First-principles data

- Sb3GaSe4Te2 in Cm, no. 8: r²SCAN+D3(BJ) mean interlayer distance 9.689 Å
- aluminium chloride in C2/m, no. 12: PBE+D3(BJ) mean interlayer distance 5.811 Å
- MgZnBr4 in C2/m, no. 12: PBE+D3(BJ) mean interlayer distance 6.260 Å
- ZrTiSe3Te in Pm: PBE+D3(BJ) mean interlayer distance 6.141 Å
- TiSn2S6 in C2/m, no. 12: r²SCAN+D3(BJ) mean interlayer distance 5.856 Å
- W3MoSTe7 in Pm, no. 6: PBE+D3(BJ) mean interlayer distance 13.36 Å
- Bi2Sb2As3Br3 in Cm, no. 8: PBE+D3(BJ) mean interlayer distance 9.178 Å
- TaWS4 in Pm, no. 6: r²SCAN+D3(BJ) mean interlayer distance 6.060 Å
- WMoTe4 in C2/m, no. 12: rev-vdW-DF2 mean interlayer distance 7.068 Å
- HfZrSe2Te2 in Pm, no. 6: PBE+D3(BJ) mean interlayer distance 6.351 Å
- monoclinic GaTe in C2/m: r²SCAN+D3(BJ) mean interlayer distance 7.556 Å
- TiSnSSe3 in Pm: r²SCAN+D3(BJ) mean interlayer distance 6.027 Å
- NaLiNb2Br12 in Pc, no. 7: PBE+D3(BJ) mean interlayer distance 9.874 Å
- HfSn4S10 in C2/m, no. 12: PBE+D3(BJ) mean interlayer distance 5.799 Å
- HfSSe in P21/m, no. 11: PBE+D3(BJ) mean interlayer distance 5.956 Å
- CuGaSTe in Pm, no. 6: PBE+D3(BJ) mean interlayer distance 8.267 Å